Calculations on Nb4Ni5Sn5 [No. 82] with r2SCAN yield a magnetic moment of 0.00 μB/atom.

With r2SCAN, we obtain for the (10-12) surface of CaAl2Si2-type BaCd2As2 [P-3m1] a surface energy γ of 0.57 J m-2.

Calculations on Cu2CdGeTe3Se [Cm] with HSE06 yield a calculated electronic band gap of 0.65 eV.

Calculations on Ho2O2(CN2) [No. 164] with HSE06 (remark: 4f levels left out) yield a calculated electronic band gap of 5.20 eV.

Calculations on Sc2Zr3N4 [No. 12] with linear response in r²SCAN yield a λ_ep (r2SCAN) of 0.51.

With isotropic Eliashberg theory in r²SCAN, we obtain for Pr2Pd4P3 [No. 119] a superconducting critical temperature T_c from the isotropic Eliashberg equations of 0.0 K.

Calculations on Zr2TiC3 [No. 164] with r²SCAN, for the best-conducting or the mean polarisation (remark: above a zero of ε1 at 0.89 eV that is too damped to count) yield a lowest plasmon resonance energy (max-conductivity or avg. polarization) of 16.79 eV.

With r²SCAN+U, we obtain for Sr2GaSbO6 [No. 87] a calculated direct gap E_g^dir of 2.25 eV.

Calculations on MgTe (magnesium telluride) [No. 216] with r²SCAN's bands fitted to HSE06's (with spin-orbit coupling) yield a SOC-included HSE06 gap of the input bands of 3.05 eV.

With r²SCAN+rVV10, we obtain for ordered Cd0.8Zn0.2Se [No. 160] a volume of 27.2 Å3/atom.

With r2SCAN, we obtain for the (100) surface plane of Ag2CdGeSe4 [No. 33] a valence band maximum below the vacuum level of 5.73 eV.

With r²SCANh, we obtain for alpha-lithium aluminate an ε_∞ of 2.86, a minimum optical phonon frequency at q = 0 of 261 cm-1 and a highest Γ-point phonon frequency including LO–TO splitting of 868 cm-1.

With r²SCAN+rVV10, we obtain for chalcopyrite CuInS2 [I-42d] a crystal density of 4.80 g cm⁻³, an energy above the convex hull of competing phases of -34 meV per atom and a crystal binding energy relative to isolated atoms of 3.85 eV/atom. As measured, it has a density of 4.8 g/cm³ (roquesite, calculated from X-ray cell).

With r2SCAN, we obtain for LaGe (lanthanum monogermanide) [No. 62] a formation energy of -0.93 eV/atom.

Calculations on Sc3SeS2 [No. 186] (spin-orbit: if heavy) with r2SCAN yield a ρ(300 K) for 8 nm × 8 nm wire (r2SCAN, SOC-corrected where applicable) of 60.9 μΩ cm.

Calculations on KPrSiSe4 [No. 4] with r²SCAN with the gap of HSE06, with independent particles yield a thin-film extinction coefficient (k) at λ = 193 nm of 1.60 and a thin-film refractive index (n) at λ = 193 nm of 2.47.

Calculations on tetragonal BaTiO3 [P4mm] with r2SCAN yield a crystal density of 5.97 g cm⁻³, an energy above the convex hull of competing phases of -39 meV per atom and a crystal binding energy relative to isolated atoms of 6.46 eV/atom. In the lab, BaTiO3 (P4mm) shows a density of 6.02 g/cm³ (perovskite).

Calculations on SrTiV3O10 [No. 2] with r²SCAN+U yield an incompressibility of 98 GPa.

Calculations on TiSi2O6 [C2/c] with DD-r²SCANH yield a calculated electronic band gap of 6.75 eV.

With phonons alone in r²SCAN, at 300 K, we obtain for ScGe2 [Cmcm] an electron mean free path λ at 300 K (r2SCAN) of 6.9 nm.

Calculations on ScHf3N [Pmn21] with the bands' velocities (r²SCAN, with PBEsol's spin-orbit correction) yield a ħω_p (r2SCAN, incl. any SOC correction) of 1.81 eV.

With evGW0 from r²SCAN, we obtain for chalcopyrite CdGeP2 [I-42d] a minimum vertical QP gap in eigenvalue-only self-consistent GW with fixed W (evGW0) of 1.73 eV. Measurements on it find a band gap of 1.8 eV.

With r²SCAN+rVV10, we obtain for the (110) surface plane of Li2MgH4 [No. 65] a surface energy γ of 0.31 J m-2.

Calculations on LuPtAl [No. 189] with r2SCAN yield an incompressibility of 129 GPa.